Sr₂V₃O₉ (#14) by r2SCAN+U -> G 39.8 GPa, elastic modulus 104 GPa, ν 0.31, density ρ 4.23 g/cm3, bulk modulus −V(∂P/∂V) 86.8 GPa, universal anisotropy index (5G_V/GR + KV/KR − 6) 1.0